## VMoS2Se2 (space group P3m1, no. 156), at p = 2 GPa
r²SCAN+D3(BJ) results
a: 3.219 Å
lattice constant c: 12.17 Å
D_calc: 5.610 g/cm^3
average nearest-neighbor distance: 2.411 Å
shortest Se–neighbor distance in the first coordination shell: 2.474 Å
longest Se bond length in the first coordination shell: 2.513 Å

## indium monosulfide (InS) (space group R3m, no. 160), -1.2% (0001) biaxial strain
r²SCAN+D3(BJ) results
a: 3.824 Å
lattice constant c: 24.61 Å
D_calc: 4.696 g/cm^3
average nearest-neighbor distance: 2.510 Å
shortest S–neighbor distance in the first coordination shell: 2.510 Å
longest S bond length in the first coordination shell: 2.510 Å
measured: unstrained InS (Pnnm): density = 5.18 g/cm³

## Co2ZrGe2 (space group I4/mmm), +1.6% biaxial strain in the (110) plane
DFT (r2SCAN) results
a: 3.806 Å
lattice constant c: 10.14 Å
D_calc: 8.015 g/cm^3
average nearest-neighbor distance: 2.427 Å
shortest Zr–neighbor distance in the first coordination shell: 2.931 Å
longest Zr bond length in the first coordination shell: 3.170 Å

## CdZn3SSe2Te (space group P1, no. 1), uniaxial strain ε = -0.8% along [001]
DFT (r2SCAN) results
a: 5.843 Å
unit-cell parameter b: 5.849 Å
lattice constant c: 7.029 Å
D_calc: 5.286 g/cm^3
average nearest-neighbor distance: 2.442 Å
shortest Zn–neighbor distance in the first coordination shell: 2.349 Å

## NaFeS3 (space group R-3), -1% biaxial strain in the (0001) plane
DFT (r2SCAN) results
a: 5.898 Å
lattice constant c: 18.82 Å
D_calc: 3.075 g/cm^3
average nearest-neighbor distance: 2.331 Å
shortest Na–neighbor distance in the first coordination shell: 2.851 Å
longest Na bond length in the first coordination shell: 3.356 Å

## Pt3Se4Te2 (space group P3m1), at 0.5 GPa
r²SCAN+D3(BJ) results
a: 3.849 Å
lattice constant c: 15.19 Å
D_calc: 9.857 g/cm^3
average nearest-neighbor distance: 2.572 Å
shortest Se–neighbor distance in the first coordination shell: 2.540 Å
longest Se bond length in the first coordination shell: 2.566 Å

## Ge4SSeTe2 (space group R3m, no. 160), at p = 1.5 GPa
DFT (r2SCAN) results
a: 4.005 Å
lattice constant c: 41.46 Å
D_calc: 5.680 g/cm^3
average nearest-neighbor distance: 2.692 Å
shortest Ge–neighbor distance in the first coordination shell: 2.576 Å
longest Ge bond length in the first coordination shell: 3.192 Å

## Sn2Mg2PAs3 (space group C2, no. 5)
DFT (r2SCAN) results
a: 13.24 Å
unit-cell parameter b: 6.061 Å
lattice constant c: 6.024 Å
D_calc: 4.171 g/cm^3
average nearest-neighbor distance: 2.568 Å
conventional unit cell angle β: 116.8 deg

## ScB3N4 (space group Pm, no. 6)
DFT (r2SCAN) results
a: 4.456 Å
unit-cell parameter b: 2.645 Å
lattice constant c: 5.535 Å
D_calc: 3.396 g/cm^3
average nearest-neighbor distance: 1.556 Å
conventional unit cell angle β: 90.83 deg

## W2MoN6 (space group C222, no. 21), at p = 0.5 GPa
DFT (r2SCAN) results
a: 5.798 Å
unit-cell parameter b: 10.02 Å
lattice constant c: 6.377 Å
D_calc: 4.911 g/cm^3
average nearest-neighbor distance: 1.837 Å
shortest Mo–neighbor distance in the first coordination shell: 1.833 Å

## MgRh2PtB (space group P4/mmm)
DFT (r2SCAN) results
a: 4.094 Å
lattice constant c: 4.109 Å
D_calc: 10.52 g/cm^3
average nearest-neighbor distance: 2.218 Å

## CsSnBr3 (space group I4/mcm)
hybrid DFT (HSE06) results
a: 8.207 Å
lattice constant c: 11.81 Å
D_calc: 4.103 g/cm^3
average nearest-neighbor distance: 3.118 Å